Within r²SCAN+rVV10//rev-vdW-DF2, Ta(NH)Cl₄* → Ta(NH)Cl₃* + Cl* on the N-terminated ε-TaN(10-11) surface (remark: this method puts whole depositions too far uphill; a bond is so stretched that an adsorbate may be little more than its pieces) is found to have a reaction energy at infinite separation of the adsorbed species of -1.37 eV.

Within r2SCAN, a pair made of interstitial hydrogen and an aluminum monovacancy (Hᵢ–V_Al) in alpha-Al₂O₃ (charge -2, C1 symmetry, local vibrational mode: the highest of 3, mainly a stretch of O-H) is found to have a harmonic frequency shift on replacing the defect's hydrogen with deuterium of -918.3 cm⁻¹, a harmonic isotopic frequency ratio ω_H/ω_D (D substituted for the H atom of the defect) of 1.373 and a Δω_harm (¹⁶O → ¹⁸O at an O site 0.99 Å from the defect H) of -11.0 cm⁻¹.